DFT results

Fe16InGa [C2/m]
functional: PET-OMat-S (machine-learned potential)
ΔH_mix relative to Fe₈Ga (I4/mmm) and Fe₈In (I4/mmm): 5.399 meV/atom